Simulation summary

Formula, Case, Functional, Remark, Result
otherwise H-passivated (110) surface of Si, "band of the bend of SiH bonded to three Si (6 modes per cell) beside the reacting site before the step SiHCl3(g) → SiHCl2* + Cl* (at two bonded surface atoms (bare Si and bare Si)), cell area 1.3 nm²", rev-vdW-DF2, not checked against measurements, IR intensity per cell from the dynamic dipole normal to the surface 3.6 km/mol
amorphous InGaZnO4 surface with 6.9 OH groups per nm², "band of the bend of OH bonded to Ga (the higher in wavenumber of 2 such; one mode per cell) at the reacting site before the step O-GaMe2* + H2O → O-GaMe(OH)* + CH4 (earlier: GaMe3 binds at O-H and loses Me as CH4), cell area 1.2 nm²", r2SCAN+rVV10, "not checked against measurements; one small patch, and a learned potential made the glass", IR intensity per cell from the dynamic dipole normal to the surface 17 km/mol
hydroxylated α-Al2O3(0001) surface with 15.3 bridging OH groups per nm², "band of the twist of CH2 bonded to two C (one mode per cell) at the reacting site after the step O-H* + Si(nPr)Cl3 → O-Si(nPr)Cl2* + HCl, cell area 1.4 nm²", r2SCAN+rVV10, not checked against measurements; the product may have lower forms, IR intensity per cell from the dynamic dipole normal to the surface 0.0 km/mol
bare (110)-oriented Mo, "band of the antisymmetric W-F stretch of F bonded to Mo and W (2 modes per cell) at the reacting site after the step WF6 → WF5* + F*, cell area 1.1 nm²", GGA-PBEsol, not checked against measurements; the product may have lower forms, IR intensity per cell from the dynamic dipole normal to the surface 0.2 km/mol
"hydroxylated α-cristobalite SiO2(101) (single silanols, 4.9 OH/nm²)", "band of the O-H stretch of OH bonded to Si (2 modes per cell) at the reacting site after the step O-HfBr3* + H2O → O-HfBr2(OH)* + HBr (earlier: HfBr4 binds at O-H and loses Br as HBr), cell area 1.6 nm²", GGA-PBEsol, "not checked against measurements; the product may have lower forms; rough, from few k-points", in-plane IR intensity per cell (x + y) 660 km/mol
OH-terminated monoclinic HfO2(001) (7.6 bridging OH nm⁻²), "band of the Mo-O stretch of O bonded to Mo (one mode per cell) at the reacting site after the step O-H* + O-MoO2Cl* → (O)2MoO2* + HCl (earlier: MoO2Cl2 binds at O-H and loses Cl as HCl), cell area 1.1 nm²", r2SCAN+rVV10, not checked against measurements; the product may have lower forms, IR intensity per cell from the dynamic dipole normal to the surface 120 km/mol
"NH2/H-terminated AlN(10-10) (one NH2 on each surface Al, one H on each surface N)", "band of the antisymmetric N-H stretch of weakly hydrogen-bonded NH2 bonded to Al (2 modes per cell) at the reacting site before the step N-H* + N-Hf(NH2)3* → (N)2Hf(NH2)2* + NH3 (earlier: HfCl4 binds at N-H and loses Cl as HCl, then NH3 replaces the grafted group's Cl with NH2, releasing HCl (three times)), cell area 0.9 nm²", rev-vdW-DF2, not checked against measurements, IR intensity per cell from the dynamic dipole normal to the surface 0.3 km/mol
β-Si3N4(0001) with 6.0 NH2/nm² and 6.0 NH/nm², "band of the wag of NH2 bonded to Mo (one mode per cell) at the reacting site after the step N-MoCl4* + NH3 → N-MoCl3(NH2)* + HCl (earlier: MoCl5 binds at N-H and loses Cl as HCl; one surface proton had also moved), cell area 1.5 nm²", r2SCAN+rVV10, "not checked against measurements; the product may have lower forms; less sure, as it couples to atoms that were held", IR intensity per cell from the dynamic dipole normal to the surface 27 km/mol
bare Cu(111), "band of the bend of CH bonded to two C and Cu (the 7th highest in wavenumber of 8 such; 2 modes per cell) at the reacting site after the step RuCp2 → Ru(C5H5)* + C5H5*, 0.9 nm² cell", r2SCAN+rVV10, not checked against measurements; the product may have lower forms, IR intensity per cell from the dynamic dipole normal to the surface 25 km/mol
bare Au(111), "band of the skeletal bend at N bonded to two Au and two C (mixed with the rock of CH3 bonded to N; the higher in wavenumber of 2 such; one mode per cell) at the reacting site after the step SiMe3(NMe2) → SiMe3* + NMe2*, 1.2 nm² cell", rev-vdW-DF2, not checked against measurements; the real surface's full reconstruction is left out; the product may have lower forms, IR intensity per cell from the dynamic dipole normal to the surface 0.2 km/mol
"hydroxylated wurtzite ZnO(0001), with 5.6 bridging OH per nm²", "band of the torsion of OH bonded to Zn (one mode per cell) at the reacting site after the step O-H* + HfCl4 → O-HfCl3* + HCl, 1.1 nm² cell", rev-vdW-DF2, "not checked against measurements; the slab has an unscreened polarization field; the product may have lower forms; less sure, as it couples to atoms that were held", IR intensity per cell from the dynamic dipole normal to the surface 12 km/mol
bare (0001)-oriented Ru, "band of the scissor of NH2 bonded to two Ru (2 modes per cell) at the reacting site after the step N2H4 → NH2* + NH2* (N2H4 dissociates at its N-N bond), cell area 1.0 nm²", rev-vdW-DF2, not checked against measurements; the product may have lower forms, IR intensity per cell from the dynamic dipole normal to the surface 53 km/mol